DFT results

ordered Cd0.8Zn0.2S (I-4m2, no. 119) (under biaxial strain of -1.6% in the (001) plane) was studied in HSE06 hybrid DFT, where its lowest photon energy hν with α ≥ 10 μm⁻¹ equals 3.579 eV, its optical reflectivity at a wavelength of 589 nm equals 17.58 %, its RI at 589 nm equals 2.444, its RI at 193 nm equals 3.037 and its k (193 nm) equals 1.164. Within HSE06 hybrid DFT, Fr2NaLiSe2 (P-4m2, no. 115) (uniaxially strained by -3% along [100]) is found to have a lowest photon energy hν with α ≥ 10 μm⁻¹ of 3.898 eV, an optical reflectivity at a wavelength of 589 nm of 13.17 %, a RI at 589 nm of 2.139, a k (589 nm) of 0.000, a RI at 193 nm of 1.702 and a k (193 nm) of 1.449. InLuGe2O7 (C2/m, no. 12) was studied in r2SCAN meta-GGA, where its lowest photon energy hν with α ≥ 10 μm⁻¹ equals 4.884 eV, its optical reflectivity at a wavelength of 589 nm equals 9.448 %, its RI at 589 nm equals 1.888, its k (589 nm) equals 0.000, its RI at 193 nm equals 2.185 and its k (193 nm) equals 0.437. anatase titanium dioxide (I4_1/amd, no. 141) (uniaxially strained by -1% along [100]) was studied in r2SCAN meta-GGA, where its lowest photon energy hν with α ≥ 10 μm⁻¹ equals 3.393 eV, its RI at 589 nm equals 2.631, its k (589 nm) equals 0.000 and its RI at 193 nm equals 1.899. Measurements on unstrained TiO2 (anatase, I41/amd) find a refractive index of 2.49. Within r2SCAN meta-GGA, Bi2TeO6 (Aea2, no. 41) is found to have a lowest photon energy hν with α ≥ 10 μm⁻¹ of 3.388 eV, an optical reflectivity at a wavelength of 589 nm of 17.57 %, a RI at 589 nm of 2.444, a k (589 nm) of 0.002, a RI at 193 nm of 2.441 and a k (193 nm) of 1.252. Within TASK, AgAlTiSe4 (I-4) is found to have a lowest photon energy hν with α ≥ 10 μm⁻¹ of 2.276 eV, an optical reflectivity at a wavelength of 589 nm of 27.43 %, a RI at 589 nm of 3.191, a k (589 nm) of 0.161, a RI at 193 nm of 1.925 and a k (193 nm) of 0.923. Within evGW0@PBEsol, PdTeO3 (P2_1/m, no. 11) (under biaxial strain of +1% in the (001) plane) is found to have a lowest photon energy hν with α ≥ 10 μm⁻¹ of 2.938 eV, an optical reflectivity at a wavelength of 589 nm of 18.61 %, a RI at 589 nm of 2.517, a k (589 nm) of 0.008, a RI at 193 nm of 2.202 and a k (193 nm) of 1.241. Within GGA-PBEsol, chalcopyrite CuBSe2 (I-42d) is found to have a lowest photon energy hν with α ≥ 10 μm⁻¹ of 2.436 eV, an optical reflectivity at a wavelength of 589 nm of 35.02 %, a RI at 589 nm of 3.898, a k (589 nm) of 0.067, a RI at 193 nm of 2.593 and a k (193 nm) of 2.114.